{"formula": "ScYN2", "case": "(11-20)-oriented slab, roughly 8 Å in thickness, outermost Sc sites occupied by Ga", "xc": "DFT-PBEsol", "ionization potential [eV]": 3.49}
{"formula": "InGa2Al2As5(0 1 0) slab", "sg": "#8", "case": "t_film = 6.2 Å", "xc": "DFT-HSE06", "computed smallest valence-to-conduction band gap at the same k-point [eV]": 1.206}